First-principles data

- MgCu$_2$SiS$_2$Te$_2$ [C2]: PET-OMAD-S (machine-learned potential) incompressibility 65 GPa
- NiAu [R$\bar{3}$m]: DFT-LDA DOS near E$_F$ (about ±0.4 eV) 1.405 states/eV per atom, DOS spin polarization near E$_F$ -43.86 %, maximum local spin moment 0.401 μB
- Ba$_4$ClF$_7$ [Pm]: HSE (remark: doubtful) directional harmonic mean hole mass ⟨1/m$_h$*⟩⁻¹ 8.507 m_e
- TaW$_2$Ru$_2$ [I4/mmm]: GGA-PBEsol lowest Γ-point phonon frequency excluding acoustic modes (imaginary reported as negative) 84.87 1/cm
- Cs$_2$Au$_2$Se$_3$S [Amm2]: PET-OMat-S (machine-learned potential) incompressibility 18 GPa
- GeHfO$_3$ [P2$_1$/m]: HSE calculated minimum direct band gap 3.604 eV
- Ni$_4$AuGa$_3$ [P4/mmm]: r²SCAN unit cell dimension a 3.937 angstrom, lattice constant c 6.422 angstrom, ρ 10.69 g/cm^3, mean distance to the closest neighbouring atom 2.497 angstrom
- CuZnHgBTe$_4$ [I$\bar{4}$]: r²SCAN ρ 6.726 g/cm^3, mean distance to the closest neighbouring atom 2.445 angstrom, unit cell dimension a 6.069 angstrom, lattice constant c 11.41 angstrom, mean first-shell distance at the Te site 2.299 angstrom